Within B3LYP-D4/C-PCM, the first intermediate in the aqueous cleavage of the Si-Si bond of SiH(OH)-Si on an edge of a ten-atom cage cut from silicon and capped with H, as on a (100) face (a cluster model of silicon) by F⁻ with NH4⁺ (3 further explicit waters, etchant at 1 mol/L, its parts already together, associative path; at this point: adduct) is found to have an interatomic distance r(Si-Si) for the bond to the departing group of 2.358 angstrom, a new Si–F bond length of 1.910 angstrom and an angle between the newly bound group and the leaving group at the reaction center of 88 deg. Within B3LYP-D4/C-PCM, the third transition state in the aqueous cleavage of the Si-Si bond of SiF3-SiH2OH (a cluster model of silicon) by HF2⁻ (3 further explicit waters, etchant at 1 mol/L, associative path; at this point: Si-Si breaks) is found to have an interatomic distance r(Si-Si) for the bond to the departing group of 3.777 angstrom and a magnitude of the imaginary frequency ν‡ of 63 1/cm. Within B3LYP-D4/C-PCM, the intermediate in the aqueous oxidation of the Si-Si bond of SiF2-Si on an edge of a ten-atom cage cut from silicon and capped with H, as on a (100) face (a cluster model of silicon) by H2O2 with NH3 (3 further explicit waters, etchant at 1 mol/L, its parts already together, multistep oxidation; at this point: adduct) is found to have an interatomic distance r(Si-Si) for the bond to the departing group of 2.356 angstrom, a new Si–O bond length of 1.814 angstrom and an angle between the newly bound group and the leaving group at the reaction center of 96 deg. the first transition state in the aqueous oxidation of the Si-Si bond of SiF3-Si(OH)3 (a cluster model of silicon) by peracetic acid (3 further explicit waters, etchant at 1 mol/L, multistep oxidation; at this point: Si-O forms and H transfer) was studied in B3LYP-D4/C-PCM, where its interatomic distance r(Si-Si) for the bond to the departing group equals 2.345 angstrom, its magnitude of the imaginary frequency ν‡ equals 441 1/cm, its internuclear distance of the nascent Si–O bond equals 2.264 angstrom and its bond angle between the attacking and departing groups equals 81 deg. SiH2I2 + Si2Cl6 → SiH2ISiCl3 + SiCl3I (silylation, gas phase) was studied in ωB97X-D3(BJ), where its Si-Si distance (new bond in the first product) equals 2.31 Å, its Si-Si Mayer bond order (new bond in the first product) equals 0.92, its Hirshfeld (stockholder) charge on the silicon atom at the site of reaction in the first product equals 0.19 e, its Si–I internuclear separation for the new bond in the second-listed product equals 2.39 angstrom, its MBO(Si–I) for the new bond in the second product equals 1.24 and its Hirshfeld (stockholder) charge on the second product's Si atom equals 0.29 e. Within B3LYP-D4/C-PCM, the third intermediate in the aqueous cleavage of the Si-Si bond of SiH3-SiH3 (a cluster model of silicon) by F⁻ (4 further explicit waters, etchant at 1 mol/L, associative path; at this point: with the bond broken and a new group on the center) is found to have an interatomic distance r(Si-Si) for the bond to the departing group of 4.602 angstrom. Within B3LYP-D4/C-PCM, the third transition state in the aqueous cleavage of the Si-Si bond of SiH2-Si on an edge of a ten-atom cage cut from silicon and capped with H, as on a (100) face (a cluster model of silicon) by OH⁻ with N(CH3)4⁺ (3 further explicit waters, etchant at 1 mol/L, its parts already together, associative path; at this point: H transfer) is found to have an interatomic distance r(Si-Si) for the bond to the departing group of 4.223 angstrom and a magnitude of the imaginary frequency ν‡ of 1315 1/cm. the second transition state in the aqueous cleavage of the Si-Si bond of Si(OH)F-Si on an edge of a ten-atom cage cut from silicon and capped with H, as on a (100) face (a cluster model of silicon) by F⁻ with NH4⁺ (3 further explicit waters, etchant at 1 mol/L, its parts already together, associative path; at this point: Si-Si breaks) was studied in B3LYP-D4/C-PCM, where its interatomic distance r(Si-Si) for the bond to the departing group equals 3.494 angstrom and its magnitude of the imaginary frequency ν‡ equals 49 1/cm. Within B3LYP-D4/C-PCM, the second transition state for H2O cleaving the Si-Si bond of the Si model cluster Si(SiH3)(OH)2-SiH3 in water (4 further explicit waters, in pure water, direct path with no adduct; at this point: H transfer) is found to have an interatomic distance r(Si-Si) for the bond to the departing group of 4.189 angstrom and a magnitude of the imaginary frequency ν‡ of 552 1/cm. Within B3LYP-D4/C-PCM, the first intermediate in the aqueous cleavage of the Si-Si bond of SiH2(NH2)-SiH3 (a cluster model of silicon-rich nitride) by HF2⁻ (3 further explicit waters, etchant at 1 mol/L, associative path; at this point: adduct) is found to have an interatomic distance r(Si-Si) for the bond to the departing group of 2.354 angstrom, a new Si–F bond length of 1.777 angstrom and an angle between the newly bound group and the leaving group at the reaction center of 91 deg. Within B3LYP-D4/C-PCM, the intermediate in the aqueous oxidation of the Si-Si bond of SiF3-Si(SiH3)(GeH3)2 (a cluster model of SiGe) by peracetic acid (3 further explicit waters, etchant at 1 mol/L, multistep oxidation; at this point: adduct) is found to have an interatomic distance r(Si-Si) for the bond to the departing group of 2.359 angstrom, a new Si–O bond length of 1.819 angstrom and an angle between the newly bound group and the leaving group at the reaction center of 85 deg. the second transition state in the aqueous cleavage of the Si-Si bond of Si(SiH3)(OH)2-SiH3 (a cluster model of silicon) by F⁻ (no further explicit waters, etchant at 1 mol/L, associative path; at this point: Si-Si breaks) was studied in B3LYP-D4/C-PCM, where its interatomic distance r(Si-Si) for the bond to the departing group equals 3.594 angstrom and its magnitude of the imaginary frequency ν‡ equals 51 1/cm. Within B3LYP-D4/C-PCM, the second intermediate in the aqueous cleavage of the Si-Si bond of SiF-Si at a corner of a ten-atom cage cut from silicon and capped with H, as on a (111) face (a cluster model of silicon) by HF2⁻ with NH4⁺ (3 further explicit waters, etchant at 1 mol/L, its parts already together, associative path; at this point: with the bond broken and a new group on the center) is found to have an interatomic distance r(Si-Si) for the bond to the departing group of 3.775 angstrom. Within B3LYP-D4/C-PCM, the second transition state in the aqueous oxidation of the Si-Si bond of SiF2-Si on an edge of a ten-atom cage cut from silicon and capped with H, as on a (100) face (a cluster model of silicon) by H2O2 with F⁻ (3 further explicit waters, etchant at 1 mol/L, its parts already together, multistep oxidation; at this point: 2 Si-O bonds form, Si-Si breaks, O-O breaks and 3 H transfers) is found to have an interatomic distance r(Si-Si) for the bond to the departing group of 2.533 angstrom, a magnitude of the imaginary frequency ν‡ of 527 1/cm, an internuclear distance of the nascent Si–O bond of 1.882 angstrom and a bond angle between the attacking and departing groups of 72 deg. TS2, oxidation of Si-Si by the HO2⁻ ion in water, cluster SiH2(SiH3)-SiH3 (silicon model) (1 further explicit water, etchant at 1 mol/L, multistep oxidation; at this point: Si-O forms, Si-Si breaks and O-O breaks) was studied in B3LYP-D4/C-PCM, where its interatomic distance r(Si-Si) for the bond to the departing group equals 2.517 angstrom, its magnitude of the imaginary frequency ν‡ equals 422 1/cm, its internuclear distance of the nascent Si–O bond equals 2.583 angstrom and its bond angle between the attacking and departing groups equals 40 deg. Within B3LYP-D4/C-PCM, the first intermediate in the aqueous cleavage of the Si-Si bond of SiF3-SiH(SiH3)2 (a cluster model of silicon) by water (3 further explicit waters, in pure water, associative path; at this point: adduct) is found to have an interatomic distance r(Si-Si) for the bond to the departing group of 2.338 angstrom, a new Si–O bond length of 1.739 angstrom and an angle between the newly bound group and the leaving group at the reaction center of 119 deg.